Computed values

Formula & Symmetry & Case & Functional & Unit cell dimension a [Å] & b lattice parameter [Å] & c-axis lattice parameter [Å] & Volumetric mass density [g/cm^3] & Mean NN distance [Å] & Shortest Ni–neighbor distance in the first coordination shell [Å] \\
\hline
PdNiGe₂ & P2₁/m & under biaxial strain of -1.5% in the (001) plane & LDA & 5.425 & 3.415 & 6.054 & 9.192 & 2.361 & 2.301 \\